Fd-3m LaRh2(100) on P63/mcm Hf5Al3N(10-10) was studied in r2SCAN+rVV10, where its work of separation equals 3.76 J m⁻², its shortest nearest-neighbor distance across the interface equals 2.41 Å and its work function of the film minus that of the substrate equals -0.709 eV.

Re (10-11) (P6<sub>3</sub>/mmc) on Sr<sub>2</sub>Sn (100) (Pnma) was studied in r2SCAN+rVV10 with HSE06 band edges (remark: this method failed a lab check: a barrier's change between two metals on one substrate), where its Schottky barrier Φ<sub>n</sub> equals -0.132 eV and its Schottky barrier Φ<sub>p</sub> equals 0.659 eV.

CuAu<sub>3</sub> (100) (Pm-3m) on a TiSi (110) (Pnma) substrate was studied in r2SCAN+rVV10, where its work of separation equals 2.88 J m⁻², its shortest nearest-neighbor distance across the interface equals 2.31 Å and its work function of the film minus that of the substrate equals 0.896 eV.

YSi<sub>2</sub> (10-10) (P6/mmm) on SrHfO<sub>3</sub> (010) (Pnma) was studied in r2SCAN+rVV10 with HSE06 band edges (remark: this method failed a lab check: a barrier's change between two metals on one substrate), where its Schottky barrier Φ<sub>n</sub> equals 2.20 eV and its Schottky barrier Φ<sub>p</sub> equals 3.54 eV.

K<sub>3</sub>P (0001) (P6<sub>3</sub>/mmc) on a ZnS (110) (F-43m) substrate was studied in r2SCAN+rVV10, where its work of separation equals 0.274 J m⁻², its shortest nearest-neighbor distance across the interface equals 3.06 Å and its interface dipole potential equals -1.36 eV.

the InSe (0001) (P-6m2)/BaTiO<sub>3</sub> (100) (P4mm) heterointerface was studied in r2SCAN+rVV10 with HSE06 band edges, where its barrier height for holes going from the film to the substrate equals 1.59 eV and its barrier height for electrons going from the substrate to the film equals -0.589 eV.

Within r2SCAN+rVV10, P63/mmc C(0001) on R-3m Ba3Nb2O8(0001) is found to have a shortest nearest-neighbor distance across the interface of 3.21 Å and an interface dipole potential of 0.121 eV.

Within r2SCAN+rVV10, TiAl (001) (P4/mmm) on a GaN (100) (F-43m) substrate (remark: this method failed a lab check: work of separation) is found to have a work of separation of 6.62 J m⁻².

Within r2SCAN+rVV10 with HSE06 band edges, Ta<sub>2</sub>GaC (0001) (P6<sub>3</sub>/mmc) on MgO (100) (Fm-3m) (remark: this method failed a lab check: a barrier's change between two metals on one substrate) is found to have a Schottky barrier Φ<sub>n</sub> of 3.04 eV and a Schottky barrier Φ<sub>p</sub> of 3.66 eV.

Within r2SCAN with HSE06 band edges, ZnTe (110) with a TiAl overlayer (remark: this method failed a lab check: a barrier's change between two contacts on one III–V crystal; this method failed a lab check: a barrier's change between two nitrides or other such compounds on Si or Ge) is found to have a Schottky barrier Φ<sub>n</sub> of 1.10 eV and a Schottky barrier Φ<sub>p</sub> of 0.864 eV.

R-3m TlBiTe2(0001) on P63/mmc MoSe2(0001) was studied in r2SCAN+rVV10, where its work of separation equals 0.256 J m⁻², its shortest nearest-neighbor distance across the interface equals 3.29 Å and its interface dipole potential equals -0.387 eV.

AlGaAs<sub>2</sub> (001) with an Er<sub>3</sub>Si<sub>5</sub> overlayer was studied in r²SCAN, where its interfacial energy equals -0.0368 J m⁻².

Within r2SCAN+rVV10, As (0001) (R-3m) on a TaAs<sub>2</sub> (100) (C2/m) substrate, coincidence cell 3 is found to have a work of separation of 1.17 J m⁻², a shortest nearest-neighbor distance across the interface of 2.53 Å and a work function of the film minus that of the substrate of -0.212 eV.

Within HSE, orthorhombic perovskite GaGdO<sub>3</sub> is found to have a computed E<sub>g</sub>^dir of 5.73 eV and a computed band gap including spin-orbit coupling of 5.71 eV.

FeMn<sub>3</sub>Si<sub>4</sub> [R3, no. 146] was studied in r²SCAN, where its average volume per atom equals 12 Å³ per atom.

Within r2SCAN+rVV10, Co (0001)/AlF<sub>3</sub> (01−12) (remark: this method failed a lab check: a work of adhesion's change between two substrates) is found to have a work of separation of 0.450 J m⁻², a min(W<sub>sep</sub>, 2γ_metal) of 0.448 J m⁻² and an equilibrium contact angle of 145 degrees.